Formula; Symmetry; Case; Method; Remark; Result; expt.
C₃NbTi₅; C2/m; -; r²SCAN+rVV10; -; bulk modulus 154 GPa; -
ordered Mg₀.₅Hg₀.₂₅Zn₀.₂₅Te; I4̄2m; -; r²SCAN+rVV10; -; "shear elastic modulus 15 GPa; modulus of elasticity in tension 41 GPa"; -
AgAlMg₂Te₄; I4̄2m; -; G₀W₀@r²SCAN (with r²SCAN's spin-orbit coupling added); -; "calculated G0W0+SOC direct band gap 2.99 eV; calculated difference between the direct and fundamental band gaps (G0W0+SOC) 0.00 eV"; -
PbCl2-type BaBrCl; -; -; r²SCAN+rVV10; -; "crystallographic density D_x 4.33 g cm⁻³; energy relative to competing phases 82 meV/atom; cohesive energy per atom 4.42 eV/atom"; BaBrCl (Pnma): density 4.5 g/cm³ (Eu-doped)
CaTe; F4̄3m; (331)-oriented surface; r2SCAN; may be polar; surface formation energy 0.53 J m-2; -
GeH₆Na₂O₆; P3̄; -; HSE06; -; "calculated minimum direct band gap 6.32 eV; bandgap calculated with spin–orbit coupling (SOC) 6.15 eV"; -
N₄SnSr₄; C2/c; -; r2SCAN; -; "crystallographic density D_x 4.95 g cm⁻³; energy relative to competing phases 90 meV/atom; cohesive energy per atom 3.92 eV/atom"; -
chalcopyrite BeP₂Si; -; -; r2SCAN; -; volume 16.7 Å3/atom; -
C-type GaO₉P₃; Cc; -; HSE06; -; calculated energy band gap 7.29 eV; -
AlGa₂N₃; Cmc2₁; -; r²SCAN+rVV10; -; volume 11.0 Å3/atom; -
BeHg₂Te₃; Cmc2₁; -; HSE06; -; calculated energy band gap 1.16 eV; -
O₁₃Ti₈; R3̄; -; r²SCAN+rVV10; -; "shear elastic modulus 83 GPa; modulus of elasticity in tension 217 GPa"; -